{"compound": "Al17O21N3", "space_group": "P1, #1", "system": "C dopant on an O site, position 1a, x/a = 0.15, y/b = 0.9, z/c = 0.17", "method": "r2SCAN with HSE06 band edges", "remark": "further charges may be stable", "emission linewidth at 300 K for hole capture by the -2 charge state [eV]": 0.78}